Calculated properties

[r²SCAN on HSE06 geometries] hexagonal lanthana, interstitial O, charge -1, spin 1/2, about C2h symmetry, nucleus: La with 7 O at 2.35 to 2.72 Å, 4.82 Å from the atom with the most spin, mean of 2 alike (remark: this charge is never the stable one; the isotropic part lacks core polarization): ¹³⁹La isotropic hyperfine coupling constant = 45.9 MHz, anisotropic ¹³⁹La hyperfine coupling constant b (A∥ = a + 2b) = 8.47 MHz